Calculated properties

## pristine Ru(0001), S atom (bonded to 3 Ru of the surface) of reacted H2S (split into S (on Ru) and 2 × H (on Ru)), surface coverage 0.99 nm⁻²
r2SCAN+rVV10 results
remark: other products may be lower
shortest bond length S-Ru (to the surface): 2.29 Å
longest bond length S-Ru (to the surface): 2.31 Å
height above the adsorbate-free surface's top heavy atom: 1.7 Å